At the r2SCAN level, Ba6PtTi5O18 (P3m1, no. 156) shows a formation energy of -3.14 eV atom⁻¹.
According to r2SCAN, Ba3Pt3Zn (C2/m) has a formation energy of -0.78 eV atom⁻¹.